Calculated properties

Calculations on A15 Cr3Ga [Pm-3n, No. 223] (keeping the V3Ga lattice) with GGA-PBEsol yield a mean distance to the nearest neighbour of 2.441 Å and a mean distance from the Cr site to its 14 nearest neighbours of 2.755 Å.
Calculations on trigonal ordered Mg0.125Zn0.875O [P3m1, No. 156] with GGA-PBEsol yield a hole mass (harmonic mean over directions) of 0.564 m_e.